RhSn4 [P2_1/m]
functional: r²SCAN
density: 7.87 g/cm^3
energy above the convex hull of competing phases: 80 meV atom⁻¹
cohesive energy E_c: 3.86 eV per atom
electronic density of states at the Fermi level N(E_F): 0.53 per eV per atom

Sr2U2O7 [Pm]
functional: r2SCAN+U
density: 7.26 g/cm^3
energy above the convex hull of competing phases: 35 meV atom⁻¹

TbGaF6 [Fm-3m]
functional: GGA-PBE
density: 4.07 g/cm^3

BiTaO4 [Pnna]
functional: r²SCAN
density: 9.06 g/cm^3
energy above the convex hull of competing phases: -32 meV atom⁻¹
cohesive energy E_c: 6.03 eV per atom
experiment: BiTaO4 (phase not stated): density 9.149 g/cm³ (from XRD lattice parameters)

MoTc2Ga2Ge4 [I4mm]
functional: GGA-PBEsol
density: 9.24 g/cm^3
electronic density of states at the Fermi level N(E_F): 0.18 per eV per atom

Er2MgGe2 [P4/mbm]
functional: GGA-PBE
density: 7.64 g/cm^3
energy above the convex hull of competing phases: -23 meV atom⁻¹
electronic density of states at the Fermi level N(E_F): 0.30 per eV per atom

GaSiSe [R-3m]
functional: r2SCAN+rVV10
density: 4.00 g/cm^3
energy above the convex hull of competing phases: 16 meV atom⁻¹
cohesive energy E_c: 3.95 eV per atom

CrRhPt2 [P4/mmm]
functional: r²SCAN
density: 15.79 g/cm^3
cohesive energy E_c: 5.36 eV per atom
electronic density of states at the Fermi level N(E_F): 1.14 per eV per atom

Li3Ni2RhO6 [C2/m]
functional: r²SCAN
density: 5.34 g/cm^3
energy above the convex hull of competing phases: 10 meV atom⁻¹
cohesive energy E_c: 4.55 eV per atom
electronic density of states at the Fermi level N(E_F): 0.22 per eV per atom

YTiSeS [P6_3mc]
functional: GGA-PBE
density: 5.29 g/cm^3
energy above the convex hull of competing phases: 128 meV atom⁻¹
cohesive energy E_c: 5.32 eV per atom
electronic density of states at the Fermi level N(E_F): 0.65 per eV per atom

SrGdAu2Sb2 [P63/mmc]
functional: r2SCAN+rVV10
density: 9.32 g/cm^3
energy above the convex hull of competing phases: -8 meV atom⁻¹
cohesive energy E_c: 4.24 eV per atom
electronic density of states at the Fermi level N(E_F): 0.32 per eV per atom

RbAl2F7 [P4/mmm]
functional: r²SCAN
density: 3.42 g/cm^3
energy above the convex hull of competing phases: 52 meV atom⁻¹
cohesive energy E_c: 5.10 eV per atom